| Formula | Symmetry | Case | Functional | Remark | Result | experiment |
|---|---|---|---|---|---|---|
| polar orthorhombic hafnium oxide | Pca2_1, no. 29 | F_O–N_O complex, charge +2, at a 3-fold site of O, C1 symmetry, atom: the defect's F, with 3 Hf and 2 O as neighbours | r2SCAN | - | ω_E (stiffest axis, all other atoms clamped) 433 cm^-1; second-highest vibrational wavenumber from the single-atom partial Hessian (all other atoms frozen) 314 cm^-1; Einstein-oscillator wavenumber ν̃_E for one atom vibrating along its axis of smallest force constant in an otherwise rigid lattice 244 cm^-1 | - |
| Co(CH2CCH2) on Co(0001) | - | - | optB88-vdW//rev-vdW-DF2 | the same calculation in rev-vdW-DF2 missed its lab check | formation energy relative to Co(s), CH4(g) and H2(g) 3.78 eV | - |
| reaction SiH3SiH* → SiH3* + SiH* on Si/Ti-terminated C54-TiSi2(131) (axes a < b < c) | - | - | optB88-vdW//rev-vdW-DF2 | the same calculation in rev-vdW-DF2 missed its lab check; an adsorbate has partly split | activation energy from the adsorbed reactant 0.09 eV | - |
| the reaction Mo((CH3)3CNH)(NH3)* → Mo((CH3)3CN)(NH3)* + H* on Mo/N-terminated β-Mo2N(001) | - | - | rev-vdW-DF2 | the program warned about an electronic state; the barrier may be too low, as DFT didn't follow the whole path | d_TS(N-H), breaking bond 1.38 angstrom; TS imaginary mode frequency with a frozen slab (absolute value) 1295 cm^-1; q_Bader(ads) at the TS -0.13 e; ΔE_ZPE‡ for the forward reaction -0.20 eV | - |
| amorphous In-Ga-Zn-O (In:Ga:Zn = 10:1:1) | - | O atom (bonded to 3 In; 2.83 Å from the defect) at an O vacancy (charge +2; the missing O was bonded to 3 In; nearest metals In at 2.3 Å, In at 2.3 Å, In at 2.5 Å, In at 3.1 Å and In at 3.2 Å) | LAK on r²SCAN geometries | such values missed their lab check; a learned potential made the glass | electric quadrupole coupling constant C_Q of the O-17 nucleus 4.50 MHz | - |
| the gas-phase reaction Zr(CH3)2Cp2 → Zr(CH2)Cp2 + CH4 | - | - | rev-vdW-DF2//PBE0-D3(BJ) | the same calculation in ωB97M-V missed its lab check on main-group barriers; the saddle lies below the separated products | activation enthalpy of an individual reaction step at 298 K 136.8 kJ/mol | - |
| Si | Fd-3m | ordered alloy with Zn on 1 of 16 Si sites, neutral Si15Zn cell of symmetry F-43m, in tension along [111], other stresses relaxed | r2SCAN | not checked against measurements; earlier instabilities weren't tested | ideal strength in tension (first peak of the true stress vs. strain curve) 19.7 GPa; engineering strain at the peak of the tensile stress–strain curve 20 %; change in ideal tensile strength relative to the pure host -7.7 % | - |
| V_N near the interfaces of Si3N4 on polar-terminated Al0.25Ga0.75N | - | 5.8 Å into Al0.25Ga0.75N from interface 2, N-polarity (000-1) face of Al0.25Ga0.75N touching Si3N4, 2 bonds to Al and 2 to Ga | HSE06 | one site in one model; this method missed its lab check | vertical charge transition level above the Al0.25Ga0.75N VBM (charge +1 → 0) 4.21 eV; E(q = 0, geometry of q = +1) − E(q = 0, relaxed geometry) 0.53 eV; vertical charge transition level above the Al0.25Ga0.75N VBM (charge 0 → +1) 2.96 eV; E(q = +1, geometry of q = 0) − E(q = +1, relaxed geometry) 0.72 eV; ΔQ (+1/0) 2.4 amu^½ Å | - |
| Rh lattice-matched in-plane to an Mo(100) substrate | - | - | PBEsol | the same calculation in r2SCAN+rVV10 missed its lab check on wetting | incremental formation energy per atom of layer 1 vs. unstrained bulk metal (negative values indicate wetting) -0.73 eV; excess surface energy of the monolayer-covered substrate over the bare substrate, bulk-metal reference -1.19 J/m2; mean adatom binding energy in the first ML, gas-phase atom reference (positive = bound) 7.40 eV; overlayer-to-subsurface energy difference per atom, E_sub − E_surf, for the first ML capped by one substrate layer 1.17 eV | - |
| single Ru adatom on Ta(110) with 0.25 ML Ag substituted into the top layer | - | - | PBEsol | the same calculation in r2SCAN+rVV10 missed its lab check on metal adatoms; the added element's arrangement is assumed | adsorption energy referenced to the isolated gas-phase atom (negative if bound) -7.307 eV | - |
| alpha-alumina | - | C_Al–V_O complex, charge 0, spin 1/2, about C1 symmetry, nucleus: Al with 5 O at 1.85 to 2.00 Å and 1 C at 2.23 Å, 2.23 Å from the atom with the most spin | r²SCAN on HSE06 geometries | this charge is never the stable one; the isotropic part lacks core polarization | isotropic ²⁷Al HFCC 71.8 MHz; ²⁷Al dipolar hyperfine coupling b (A_∥ = a_iso + 2b) 6.97 MHz | - |
| bare Cu(111) slab | - | RuO4 adsorbed on a full inhibitor layer of trichloro(propyl)silane (bound by Si(nPr)Cl3 → SiC3H7Cl2* + Cl*; 2.0 per nm²), slab cell with a surface area of 1.48 nm² | r²SCAN+rVV10 | not checked against measurements; it binds more strongly between the inhibitors | adsorption energy for molecular (undissociated) adsorption, negative if favorable -0.69 eV | - |
| Mo(110) (clean surface) | - | adsorbed product of the step MoOCl4 → MoOCl3* + Cl*, surface concentration Γ = 0.89 nm⁻² | r²SCAN on r²SCAN+rVV10 geometries | the product may have lower forms | post-adsorption work function φ 4.72 eV | - |
| ruthenium (Ru) | P6_3/mmc, no. 194 | Br hopping between interstitial positions, highest TS for 3D diffusion, Br coordination: 5 Ru, off-lattice host Ru | r2SCAN | - | minimum Br-Ru distance 2.14 angstrom; Br offset from the closest perfect-lattice Ru position (a vacancy) 0.97 angstrom; Br jump distance 1.31 angstrom | - |
| an O vacancy near the interface of amorphous HfO2 on amorphous InGaZnO4 | - | 0.7 Å into the amorphous HfO2 from interface 2, total charge +2, reaction: H in the O vacancy + H on a nearby anion → the vacancy + H2 | HISS | one path at one site in one model; not checked against measurements | activation energy for the reverse reaction, E_a,r 0.38 eV | - |
| gas-phase reaction Ru(PhEt)(chd) → Ru(chd) + PhEt | - | PhEt: ethylbenzene, chd: 1,3-cyclohexadiene | a collision-limit estimate on ωB97M(2)//PBE0-D3(BJ) with Lindemann falloff | not checked against measurements; far from the other functionals | log10 of the upper-bound rate coefficient in s⁻¹ (300 °C, 100 Pa N2 buffer gas) -12.7 | - |
| Ag adatom on free-standing 1H-WS2 monolayer with a WS_3 vacancy cut from the upper face, one W removed with three of its S neighbours | - | - | RPBE on r²SCAN+rVV10 geometries | the same calculation in r2SCAN+rVV10 missed its lab check | binding energy at the most stable site, relative to the free atom (positive = bound) 1.49 eV; ΔE_TS for atom permeation, referenced to the gas-phase atom -0.98 eV; energy at the most stable site relative to an adatom on the pristine sheet -1.45 eV; energy difference between the penetration transition state and an adatom on the pristine sheet, positive if the transition state is higher -0.95 eV | - |
| monoclinic As2Se3 | P21/c | Sn on Se's site, on the 4e site with 2 As neighbours at a mean 2.41 Å | HSE06 | - | nearest-neighbour Sn–As distance, charge state -2 2.76 angstrom; displacement of Sn from the lattice site in charge state -2 0.55 angstrom | - |
| nonpolar orthorhombic Pbcn polymorph of Hf0.5Zr0.5O2 in which Nb occupies 6.25% of the metal positions and N occupies 3.12% of the anion positions | - | fully relaxed, single Hf15Zr15Nb2O62N2 SQS | r²SCAN+rVV10 | - | effective coordination number of oxygen 2.9; average length of bonds to O 2.085 angstrom; effective coordination number of nitrogen 2.3; average length of bonds to N 1.967 angstrom | - |
| amorphous In-Ga-Zn oxide (In:Ga:Zn = 3:1:2) | - | O atom (neighbours Zn at 2.07 Å (which has 4 O), In at 2.15 Å (5 O), In at 2.20 Å (5 O), In at 2.25 Å (5 O); 3.34 Å from the defect) at an O vacancy (charge +2; the missing O was bonded to 3 In and 1 Zn; nearest metals Zn at 1.9 Å, In at 1.9 Å, In at 2.6 Å, In at 2.9 Å and In at 3.0 Å) | LAK on r²SCAN geometries | such values missed their lab check; a learned potential made the glass | electric quadrupole coupling constant C_Q of the O-17 nucleus 2.19 MHz; asymmetry parameter η of the electric field gradient tensor 0.37 | - |
| NiF3⁺ → NiF2⁺ + F (gas phase) | - | - | ωB97M-V//ωB97X-D3(BJ) | not checked against measurements; a ground state's spin is unsure | ΔE_diss(0 K) 0.48 eV | - |
| a-HfO2 on a-SiO2 | - | O atom (bonded to 1 Si at 1.62 Å and 2 Hf at 2.13 to 2.32 Å; 2.4 Å from the defect's centre; 1.0 Å into the amorphous HfO2 from the interface) at an O vacancy (charge 0; 2.7 Å into the amorphous HfO2 from the interface) in a stack | HSE06 ΔSCF | atoms' shifts narrowly missed their lab check; one small model of the interface | ΔE_B(O 1s) relative to the same atom in the defect-free system -0.07 eV | - |
| a free-standing (100) film of 6 cation layers cut from monoclinic (P21/c) ZrO2 | - | with 2 × (O replaced by NH) on each face per 28 Å² cell | LDA on r²SCAN+rVV10 geometries | not checked against measurements; sensitive to the arrangement of H | abs. face-to-face vacuum-level offset 0.00 eV | - |
| tetragonal HfO2 (P42/nmc) with cation sites 6.25% occupied by La and O sites 1.56% vacant for compensation and 3.12% vacant uncompensated | - | fully relaxed, single Hf30La2O61 SQS | PBEsol | the same calculation in r2SCAN+rVV10 missed its lab check; the tetragonal cell is distorted, and is tetragonal only on average | direction-averaged clamped-strain static permittivity 33.1; lowest eigenvalue of the clamped static dielectric tensor 27.0; intermediate principal component of the static permittivity tensor (clamped) 32.0; largest principal static dielectric constant at fixed strain 40.3 | - |
| Ta(N(CH3)2)2(NH3) adsorbed on N-terminated ε-TaN(10-11) | - | - | optB88-vdW//rev-vdW-DF2 | the same calculation in rev-vdW-DF2 missed its lab check | formation energy (reference phases: Ta(s), CH4(g), NH3(g), H2(g)) -0.33 eV | - |
| gas-phase reaction AlBr3(NH3) → AlBr3 + NH3 | - | - | r²SCAN-D4//PBE0-D3(BJ) | this method missed its lab check | BDE_298 151.4 kJ/mol | - |
| IrHF2 + F⁺ + 2e⁻ channel in the electron ionization of gas-phase IrHF3 | - | - | CCSD(T)//ωB97X-D3(BJ) | not checked against measurements | thermodynamic threshold (T = 0 K) 20.06 eV | - |
| cubic boron phosphide | - | Si_B center, defects of charge +1 at 1 × 10²⁰ cm⁻³, no scattering by free electrons or holes | HSE06 (partly with r²SCAN force constants) + T-matrix and Boltzmann transport | the same calculation in r2SCAN missed its lab check on dopants that give free carriers | lattice thermal conductivity κ_L at 300 K for a boundary mean free path of 20 nm 29.7 W m⁻¹ K⁻¹; lattice thermal conductivity κ_L at 300 K for a boundary mean free path of 100 nm 74.8 W m⁻¹ K⁻¹; lattice thermal conductivity κ_L at 300 K for a boundary mean free path of 1000 nm 164 W m⁻¹ K⁻¹ | - |
| aqueous cleavage of the Si-O bond of Si(OH)2-O in the ring Si(OH)2O(SiH2O)3 (a cluster model of SiO2) by HF with H3O⁺ | - | reactants plus 3 explicit H2O, preformed etchant complex conc. 1 M, associative mechanism | B3LYP-D4/C-PCM | this method missed its lab check | G(top) − G(bottom) at 25 °C for the two points that set the ωB97M-V barrier 73.0 kJ/mol | - |
| gas-phase reaction MoCpEt(CO)3 + SiH4 → MoCpH(CO)3 + SiH3Et | - | - | r²SCAN-D4//PBE0-D3(BJ) | not checked against measurements; oxidative addition wasn't searched | enthalpy of activation at 298 K (one step, relative to separated reactants) 258.5 kJ/mol | - |
| D011 Al3Ni | - | - | r2SCAN | - | unit-cell parameter a 6.5829 angstrom; b-axis lattice constant 7.3076 angstrom; c-axis lattice parameter 4.7676 angstrom | a = 6.61 Å (ε, oP16, on the paper's own axes) |
| gas-phase dissociation BMe2Cl⁻ → BMeCl⁻ + CH3 | - | - | ωB97M-V//ωB97X-D3(BJ) | not checked against measurements; the ion is at best metastable | ΔE_diss(0 K) 3.39 eV | - |